Calculated properties

derived from the RPA on a second structure type (on r2SCAN's orbitals) gives ScPtBi in F-43m an absolute RPA energy difference from the PbFCl-type form of 230 meV per atom.
derived from the RPA on a second structure type (on r2SCAN's orbitals) predicts that half-Heusler MgPtSn has an absolute RPA energy difference from the PbFCl-type form of 134 meV per atom.